Calculated properties

* unsupported (001) nanosheet comprising 6 cationic layers of orthorhombic Pca21-Hf0.5Zr0.5O2, polar axis c, Hf and Zr in alternate planes, with 1 × (O replaced by 2 Cl) on each face per 26 Å² cell, faces named by its polarization as cut: r²SCAN on r²SCAN+rVV10 geometries (remark: not checked against measurements; the film left that phase as it relaxed, and what it became depends on the search) vacuum level at the polarization's positive face minus that at its negative face -0.19 eV
* a free-standing (111) film of 5 cation layers cut from polar orthorhombic (Pca21) ZrO2, polar axis c, with 2 × (O replaced by NH) on each face per 46 Å² cell: PBEsol on r²SCAN+rVV10 geometries (remark: not checked against measurements; sensitive to the arrangement of H) vacuum level at the polarization's positive face minus that at its negative face -1.16 eV
* unsupported (001) nanosheet comprising 8 cationic layers of orthorhombic Pca21-HfO2, polar axis c, 1×2 cell, with 1 × (O²⁻ added on the positive face and O²⁻ taken off on the negative face) per 52 Å² cell: r²SCAN+rVV10 (remark: not checked against measurements) vacuum level at the polarization's positive face minus that at its negative face -0.35 eV
* unsupported w-GaN(0001) film (P6_3mc, 6 cation layers), 2×2 cell, with 1 × (OH⁻ added on the positive face and H⁺ added on the negative face) per 35 Å² cell: r²SCAN+rVV10 (remark: not checked against measurements; unsure, as the film's gap is nearly or fully closed in r2SCAN+rVV10; without spin, though a triplet is lower in r2SCAN+rVV10; it may have no barrier to the lower form; sensitive to the arrangement of H; only metastable) vacuum level at the polarization's positive face minus that at its negative face -2.32 eV